With r2SCAN+rVV10, we obtain for Cl2F2Rb2Sn (I4/mmm, no. 139) an energy above hull (E_hull) of 72 meV per atom, an atomisation energy per atom of 3.66 eV/atom, a ρ of 3.65 g/cc and a formation energy with SOC of -2.291 eV/atom.
Calculations on Ag5AsF2O4 (Amm2, no. 38) with r2SCAN yield an electronic band gap at the r2SCAN level without SOC of 0.09 eV.
Calculations on CaMg9Pd3 (C2/m) with r2SCAN yield a stiffness coefficient c44 of 44.0 GPa, a stiffness coefficient c55 of 16.4 GPa, a stiffness coefficient c66 of 22.6 GPa, a stiffness coefficient c15 of 2.4 GPa, a stiffness coefficient c25 of -6.8 GPa and a stiffness coefficient c35 of 0.2 GPa.
Calculations on BrCl7V3 (Cm, no. 8) with r2SCAN+U+rVV10 yield a net magnetization of 0.6 μB per atom.
With r2SCAN, we obtain for AuF6HK2 (P-1, no. 2) a theoretical lowest direct energy gap with spin–orbit effects of 3.02 eV.
With r2SCAN, we obtain for Ga4Ir2NiSr (R-3m, no. 166) an interband ε2 at 0.5 eV of 52, an interband ε2 at 0.75 eV of 27, an interband ε2 at 1 eV of 23, an interband ε2 at 1.25 eV of 24, an interband ε2 at 1.5 eV of 22 and an interband ε2 at 2 eV of 17.
With r2SCAN, we obtain for Ca4N2Sn3Sr3 (Cmmm, no. 65) a color coordinate L* of 69, a colour parameter a* of -4, a CIELAB b* of 1 and a chroma in the CIE L*a*b* colour space of 4.
Calculations on the 237Np Mössbauer spectrum of KLi3Np2S6 (C2/m, no. 12) with r2SCAN yield a δIS (Np, rel. to NpAl2) of -4 mm/s.